| Formula | Space group | Case | Method | Remark | Result |
|---|---|---|---|---|---|
| alpha-quartz silicon(IV) oxide | - | defect pair of a substitutional Zr impurity at the Si site and a Si vacancy (Zr$_\text{Si}$–V$_\text{Si}$) | DFT-HSE06 | Zr_Si–v_Si(-2) can rearrange into a lower defect; Zr_Si–v_Si(-2) may not be converged; Zr_Si–v_Si can rearrange into a lower defect | trap level E$_t$ − E$_v$ (-1/-2) 5.92 eV; trap depth E$_c$ − E$_t$ (-1/-2) 1.86 eV |
| PaSiBr | R-3m | - | r²SCAN+rVV10 | - | atomic volume 24.9 Å^3/atom |
| cesium aluminum bromide (CsAlBr$_4$) | Pnma | (0 0 1)-oriented surface, outermost layer Br, subsurface Br and CsBr$_2$, from the bulk band edges | r²SCAN+rVV10 | - | ionisation energy 7.57 eV |
| BiSb$_7$Te$_{12}$ | C2/m | substitutional N impurity at the Te site (N$_\text{Te}$), site 8j at 0.03 0.38 0.35, in the growth that favours it most | r²SCAN+rVV10 with HSE06 band edges | - | defect formation energy E^f for a mid-gap Fermi level 2.58 eV |
| Ca$_2$Zr$_3$O$_8$ | C2/m | interstitial Ca (Ca$_\text{i}$) | r²SCAN with HSE06 band edges | further charges may be stable | number of unpaired electrons per defect of charge +2 0.00; number of unpaired electrons per defect of charge +1 1 |
| Ca$_3$MgIn(0 0 1) surface | Cmcm | outermost layer Ca$_3$MgIn, subsurface Ca$_3$MgIn | DFT-r2SCAN | - | outward displacement of the outermost Mg atoms relative to the slab centre -0.03 angstrom; outward displacement of the outermost In atoms relative to the slab centre -0.17 angstrom |
| alpha-CoSn$_3$(1 1 0) surface | - | outermost layer Sn, subsurface Sn and Co | DFT-r2SCAN | - | mean in-plane tensile surface stress -0.1 N/m |
| Ba$_2$TiSi$_2$O$_8$ | P4bm | substitutional Al impurity at the Si site (Al$_\text{Si}$), in the growth that favours it most | r²SCAN with HSE06 band edges | - | ΔE$_f$(q = +1) with the Fermi energy at the VBM 1.16 eV; ΔE$_f$(q = 0) with the Fermi energy at the VBM 2.22 eV; ΔE$_f$(q = -1) with the Fermi energy at the VBM 3.46 eV |